Calculated properties

gas-phase dissociative ionization e⁻ + BCl2(NHtBu) → BCl(NHtBu)⁺ + Cl + 2 e⁻ / CCSD(T)//ωB97X-D3(BJ) (remark: not checked against measurements) / thermodynamic energy threshold E_thr at 0 K 11.38 eV
rutile SnO2 [P42/mnm], N on O's site next to Zn on Sn's site, in its lowest form at each charge / DFT (r2SCAN) (remark: the supercell may bias an open shell's anisotropy; not checked against measurements) / formation energy sensitivity to equibiaxial tensile strain in the (001) plane for the defect with charge 0, ∂E_form/∂ε 27 meV/% / strain derivative of the defect formation energy for uniaxial stress along [100] (tensile strain positive), charge state 0, minimum over defect orientations -32 meV/% / maximum ∂E_form/∂ε over orientations, uniaxial tension along [100] with lateral relaxation, charge state 0 43 meV/%